DFT-r2SCAN predicts that rhombohedral barium rhodium tin arsenide Ba2Rh6SnAs (R-3, no. 148) has a total DOS at the Fermi energy calculated with SOC of 0.97 per eV per atom.